Calculated properties

r2SCAN gives N_i–Al_Ga in GaN (charge +1, Cs symmetry, atom: the defect's N, with 1 N, 1 Al and 1 Ga as neighbours) an Einstein frequency along the stiffest axis (all other atoms fixed) of 1108 cm-1, an Einstein-oscillator wavenumber ν̃_E for one atom vibrating along its second-stiffest axis in an otherwise rigid lattice of 598 cm-1 and a lowest vibrational wavenumber from the single-atom partial Hessian (all other atoms frozen) of 284 cm-1.
r2SCAN on r2SCAN+rVV10 geometries predicts that a surface Hf atom (bonded to 4 F and 4 O; 2.2 Å below the adsorbate-free surface's top heavy atom) beside intact adsorbed ZnEt2 on HfO2(-111) (monoclinic, fluorinated, F coverage 18.3 nm⁻²) (0.76 nm⁻² coverage) (remark: the surface is metastable, as it has a lower form; a bond of the surface opens; less sure, as electrons probably drifted into a level that the hole pulls down) has a Bader atomic charge q(Hf) in the core-hole final state, hole charge counted of 2.92 e.